When the Pd5Mg4Sb4 (100) surface (P-4m2) is calculated with DFT (r2SCAN) (remark: on the MgPdSb side of (100), nearest to Pd), the dissociation barrier of adsorbed H2 (r2SCAN) is 0.20 eV, the dissociative adsorption barrier of gas-phase H2 (r2SCAN) is 0.13 eV, the r²SCAN co-adsorption energy of adjacent H2 fragments is -0.12 eV and the TS energy for H2 bond scission calculated with the r2SCAN meta-GGA is 0.13 eV.
When the BiY2O2 (102) surface (Amm2) is calculated with DFT (r2SCAN) (remark: on the O side of (102), next to Bi and Y), the dissociation barrier of adsorbed H2 (r2SCAN) is 0.75 eV, the dissociative adsorption barrier of gas-phase H2 (r2SCAN) is 0.64 eV, the r²SCAN co-adsorption energy of adjacent H2 fragments is 0.62 eV and the TS energy for H2 bond scission calculated with the r2SCAN meta-GGA is 0.64 eV.
We ran DFT (r2SCAN) on the (001) surface of Rh5CuIn4Ga2 (Pmmn) (remark: on the second side of (001), next to Rh) and found that its dissociation barrier of adsorbed H2 (r2SCAN) is 0.01 eV, its TS energy for H2 bond scission calculated with the r2SCAN meta-GGA is -0.33 eV and its r²SCAN co-adsorption energy of adjacent H2 fragments is -0.65 eV.
When the (001) surface of MoGaAl (I41/amd) is calculated with DFT (r2SCAN) (remark: on (001), next to Mo), the dissociation barrier of adsorbed H2 (r2SCAN) is 0.08 eV, the r²SCAN co-adsorption energy of adjacent H2 fragments is -0.65 eV and the TS energy for H2 bond scission calculated with the r2SCAN meta-GGA is -0.59 eV.